{"compound": "chalcopyrite cadmium silicon arsenide", "space_group": "I-42d, tetragonal", "system": "temperature: 300, bands: hse06, doping: 18", "method": "r2SCAN's bands fitted to HSE06's (without spin-orbit coupling)", "HSE06 bandgap used in the calculation (negative if the bands overlap) [eV]": 1.43}